DFT results

Compound  System  Method  Remark  Result
bare Mo(110)  C atom (bonded to H, 2 C and Hf; C-C 1.42 to 1.47 Å, C-Hf 2.47 Å) of intact adsorbed HfCp2Me2, coverage 0.89 per nm²  RPBE ΔSCF on r2SCAN+rVV10 geometries  not checked against measurements; partly dissociated, with a bond stretched by over 18%; at best metastable, as a reacted form is lower  core-level C 1s binding-energy shift (relative to C bonded to H, 2 C and Hf in gaseous HfCp2Me2, after adding the adsorbate-free surface's work function) -1.54 eV
Ru(0001) with a quarter monolayer of atomic oxygen adsorbed at hcp hollows in a (2×2) arrangement  C atom (bonded to 2 H and 2 C; one of 2 alike) of intact adsorbed 3-hexyne, adsorbate coverage of 0.99 per nm²  r2SCAN ΔSCF on r2SCAN+rVV10 geometries  not checked against measurements  core-level C 1s binding-energy shift (relative to C bonded to 2 H and 2 C in gaseous hexyne, after adding the adsorbate-free surface's work function) -1.44 eV; initial-state part of the C 1s shift (relative to C bonded to 2 H and 2 C in gaseous hexyne, after adding the adsorbate-free surface's work function) 0.89 eV; final-state (screening) part of the C 1s shift (relative to C bonded to 2 H and 2 C in gaseous hexyne, after adding the adsorbate-free surface's work function) -2.33 eV
dimerized Si(100) (2×1) fully covered by OH/H pairs, one per dimer, with the OH groups in line along one side of the row  C atom (bonded to 3 H and C; one of 2 alike) of intact adsorbed AlMe2(OiPr), adsorbate coverage of 0.85 per nm²  PBEsol ΔSCF on r2SCAN+rVV10 geometries  not checked against measurements  C 1s core-level shift with respect to C bound to 3 H and one C in gas-phase dimethylaluminum isopropoxide (DMAI) -1.34 eV
aminated (001) surface of monoclinic HfO₂ with 3.8 bridging NH₂ and 3.8 bridging OH groups per nm²  C atom (bonded to 2 H, C and S) of intact adsorbed EtSH, adsorbate coverage of 0.95 per nm²  r2SCAN ΔSCF on r2SCAN+rVV10 geometries  not checked against measurements; the surface is metastable, as it has a lower form  core-level C 1s binding-energy shift (relative to C bonded to 2 H, C and S in gaseous EtSH) -0.87 eV; initial-state part of the C 1s shift (relative to C bonded to 2 H, C and S in gaseous EtSH) 0.46 eV; final-state (screening) part of the C 1s shift (relative to C bonded to 2 H, C and S in gaseous EtSH) -1.33 eV
bare Rh(111)  C atom (in C4H9S; bonded to 2 H, C and S) of reacted BuSH (split into C4H9S (on Rh) and H (on Rh)), coverage 1.01 per nm²  r2SCAN ΔSCF on r2SCAN+rVV10 geometries  not checked against measurements; other products may be lower  core-level C 1s binding-energy shift (relative to C bonded to 2 H, C and S in gaseous BuSH, after adding the adsorbate-free surface's work function) -1.34 eV; initial-state part of the C 1s shift (relative to C bonded to 2 H, C and S in gaseous BuSH, after adding the adsorbate-free surface's work function) 1.45 eV; final-state (screening) part of the C 1s shift (relative to C bonded to 2 H, C and S in gaseous BuSH, after adding the adsorbate-free surface's work function) -2.79 eV
amorphous SiO2 with 4.1 OH per nm²  C atom (in C2H6NSi; bonded to 3 H and N) of the adsorbed product of the step O-SiH(NMe2)2* → O-SiH(NMeCH2)* + HNMe2 (earlier: SiH(NMe2)3 binds at O-H and loses NMe2 as HNMe2), coverage 0.69 per nm²  r2SCAN ΔSCF on r2SCAN+rVV10 geometries  not checked against measurements; one small patch, and a learned potential made the glass; the surface is metastable, as it has a lower form; the product may have lower forms  ΔBE(C 1s) vs. C bonded to 3 H and N in SiH(NMe2)3(g) 0.28 eV; initial-state contribution to ΔE_B(C 1s), referenced to the C site with one N and 3 H neighbors in HSi[N(CH3)2]3(g) 0.88 eV; final-state (screening) part of the C 1s shift (relative to C bonded to 3 H and N in gaseous SiH(NMe2)3) -0.60 eV
β-Si3N4(0001) with 6.0 NH2 and 6.0 NH per nm²  C atom (bonded to H, 2 C and Mg; one of 7 alike) of intact adsorbed MgCp2, coverage 0.67 per nm²  PBEsol ΔSCF on r2SCAN+rVV10 geometries  not checked against measurements; partly dissociated, with a bond stretched by over 18%  shift in carbon 1s binding energy from that of carbon bonded to H, 2 C and Mg in gaseous bis(cyclopentadienyl)magnesium -1.99 eV
bare α-Al2O3(0001)  C atom (bonded to 3 H and O) of intact adsorbed SiMe3(OMe), coverage 0.73 per nm²  r2SCAN ΔSCF on r2SCAN+rVV10 geometries  not checked against measurements; at best metastable, as a reacted form is lower  core-level C 1s binding-energy shift (relative to C bonded to 3 H and O in gaseous SiMe3(OMe)) 0.08 eV; initial-state part of the C 1s shift (relative to C bonded to 3 H and O in gaseous SiMe3(OMe)) 1.05 eV; final-state (screening) part of the C 1s shift (relative to C bonded to 3 H and O in gaseous SiMe3(OMe)) -0.97 eV
amorphous InGaZnO₄ with a surface OH density of 6.9 nm⁻²  C atom (bonded to 3 H and C; one of 3 alike) of intact adsorbed InEt3, adsorbate coverage of 0.86 per nm²  r2SCAN ΔSCF on r2SCAN+rVV10 geometries  not checked against measurements; one small patch, and a learned potential made the glass; the surface is metastable, as it has a lower form  core-level C 1s binding-energy shift (relative to C bonded to 3 H and C in gaseous InEt3) -1.05 eV; initial-state part of the C 1s shift (relative to C bonded to 3 H and C in gaseous InEt3) -0.01 eV; final-state (screening) part of the C 1s shift (relative to C bonded to 3 H and C in gaseous InEt3) -1.04 eV
adsorbate-free Ir(111)  C atom (in C14H17Ru; bonded to H, 2 C and Ru; one of 7 alike) of the adsorbed product of the step Ru(EtCp)2 → C14H17Ru* + H* (Ru(EtCp)2 dissociates at a C-H bond of an ethyl's CH3), adsorbate coverage of 0.98 per nm²  RPBE ΔSCF on r2SCAN+rVV10 geometries  not checked against measurements; the product may have lower forms; a charge-transfer final state, so the main line may lie higher  C 1s core-level shift (CLS), vacuum-aligned by adding the adsorbate-free surface's work function, referenced to C bonded to H, 2 C and Ru in an isolated Ru(EtCp)2 molecule (heavy-neighbour distances 1.43, 1.43 and 2.18 Å) 0.38 eV